r2SCAN+rVV10 predicts that dicobalt hexacarbonyl tert-butylacetylene adsorbed on α-cristobalite SiO2(101) with 2.4 OSiMe3 and 2.4 OH per nm² (coverage 0.61 per nm², intact) (remark: not checked against measurements; one of several forms of this termination) has an adsorption energy (negative if bound) of -0.67 eV.

r2SCAN+rVV10 predicts that B2H6 on an a-Al2O3 surface with an OH density of 7.2 nm⁻² (not dissociated, surface concentration 0.90E14 cm-2) (remark: not checked against measurements; one small patch, and a learned potential made the glass; the surface is metastable, as it has a lower form; at best metastable, as a reacted form is lower in r2SCAN+rVV10) has an adsorption energy (negative if bound) of -0.50 eV.

rev-vdW-DF2 gives HCl on Si-terminated tetragonal MoSi2(112) in the presence of preadsorbed chlorine (4.8 × 10¹⁴ atoms/cm²) (supercell area of 1.24 nm²) (remark: this method missed its lab check on clean surfaces) an adsorption energy (negative if bound) of -0.23 eV and a change in adsorption energy from the clean surface (positive if weaker) of 0.04 eV.

r2SCAN+rVV10 predicts that SiMe3(NMe2) adsorbed on GaN(0001), with NH2 on three in four of the top Ga atoms and NH3 on the rest (not dissociated, surface concentration 0.95E14 cm-2) (remark: not checked against measurements; the slab has an unscreened polarization field) has an adsorption energy (negative if bound) of -0.61 eV.

optB88-vdW//rev-vdW-DF2 predicts that NO adsorbed on Ru(0001) in the presence of 1.3 preadsorbed ethylbenzene molecules per nm² (1.59 nm² cell, PhEt: ethylbenzene) (remark: the same calculation in rev-vdW-DF2 missed its lab check on clean surfaces) has an adsorption energy (negative if bound) of -2.88 eV.

rev-vdW-DF2 gives adsorbed NbCl5 on bare Rh(111) (not dissociated, surface concentration 1.01E14 cm-2) (remark: the same calculation in r2SCAN+rVV10 missed its lab check; at best metastable, as a reacted form is lower in r2SCAN+rVV10) an adsorption energy (negative if bound) of -3.40 eV.

HSE06-D3//r2SCAN+rVV10 gives MoCl5/m-WO3(001) (clean surface) (not dissociated, surface concentration 0.92E14 cm-2) (remark: not checked against measurements) an adsorption energy (negative if bound) of -1.39 eV.

rev-vdW-DF2//r2SCAN+rVV10 predicts that H2O2 adsorbed on a free monolayer of WSe2 (coverage 0.66 per nm², intact) (remark: not checked against measurements) has an adsorption energy (negative if bound) of -0.19 eV.

optB88-vdW//rev-vdW-DF2 gives MoCl4* on Mo(321) (remark: the same calculation in rev-vdW-DF2 missed its lab check; some starts fell apart, so it may be short-lived) an adsorption energy (negative if bound) of -5.90 eV and a formation energy (against Mo(s), HCl(g) and H2(g)) of -6.70 eV.

RPBE-D3//r2SCAN+rVV10 gives HNEtMe adsorbed on bare monoclinic ZrO2(-111) (not dissociated, surface concentration 0.75E14 cm-2) an adsorption energy (negative if bound) of -1.41 eV.

rev-vdW-DF2 predicts that SiH2Br2(ads) on TaSi2(10-12) with Si termination (remark: this method missed its lab check; some starts fell apart, so it may be short-lived) has an adsorption energy (negative if bound) of -0.98 eV and a formation energy (against HBr(g), SiH4(g) and H2(g)) of -2.51 eV.

ωB97M-V//r2SCAN+rVV10 gives NF3/m-HfO2(-111) (clean surface) (not dissociated, surface concentration 0.76E14 cm-2) (remark: not checked against measurements; at best metastable, as a reacted form is lower in r2SCAN+rVV10) an adsorption energy (negative if bound) of -0.50 eV.

ωB97M-V//r2SCAN+rVV10 gives atomic O adsorbed on hydroxylated β-Ga2O3(010), with 5.8 terminal OH and 5.8 bridging OH per nm² (coverage 0.73 per nm²) (remark: not checked against measurements; at best metastable, as a reacted form is lower in r2SCAN+rVV10; a bond of the surface opens) an adsorption energy (negative if bound) of -1.61 eV and an adsorption energy (against half a free O2 molecule) of 1.07 eV.

r2SCAN+rVV10//rev-vdW-DF2 predicts that Al(C2H5)2(MeCp) adsorbed on Al/Sc-terminated Al3Sc(111) (remark: the same calculation in rev-vdW-DF2 missed its lab check) has an adsorption energy (negative if bound) of -1.65 eV and a formation energy (against Al(s), CH4(g) and H2(g)) of 8.59 eV.

rev-vdW-DF2//r2SCAN+rVV10 gives SiMe3(NHSiMe3) adsorbed on β-Si3N4(0001) with 6.0 NH2 and 6.0 NH per nm² (not dissociated, surface concentration 0.67E14 cm-2) (remark: not checked against measurements) an adsorption energy (negative if bound) of -0.55 eV.

vdW-DF2 gives imidazole adsorbed on bare W(110) (not dissociated, surface concentration 0.88E14 cm-2) (remark: the same calculation in r2SCAN+rVV10 missed its lab check) an adsorption energy (negative if bound) of -1.13 eV.